DFT results

Crystal & Space group & System & Theory & Remark & Result \\
\hline
Cu3AgGa5 & I-4m2 & - & r²SCAN & doubtful & density of electronic states g(E) within roughly 0.2 eV on either side of the Fermi level 0.289 states/eV per atom \\
Al₂Ga₂NP₃ & Cm & +1% biaxial strain in the (100) plane & TPSS & - & mh* (harmonic average over directions) 0.275 m_0 \\